Simulation summary

tetragonal HfZr4C4As in I4/mmm | DFT-LDA (remark: doubtful: it includes the strain energy of another functional's geometry) | E_f: -0.82 eV atom⁻¹
1T-Sc2CCl2 in P-3m1 | HISS | computed min. direct gap: 2.446 eV | harmonic mean of the directional hole effective masses: 0.965 mₑ
orthorhombic Hf4Fe4Cu2Rh2AlIn3 in Fmm2 | GGA-PBEsol (remark: not the ground state) | E_f: -0.32 eV atom⁻¹
orthorhombic Nb4ReMo in Cmmm | r²SCAN | electronic density of states near the Fermi level (within about 0.2 eV): 0.566 states/eV per atom